ZrSSe, sheet by r²SCAN (remark: doubtful: it includes the strain energy of another functional's geometry) → formation energy per atom -1.7 eV/atom
CoCuAs4 (P-1, no. 2) by SCAN (remark: doubtful: it includes the strain energy of another functional's geometry) → formation energy per atom -0.1 eV/atom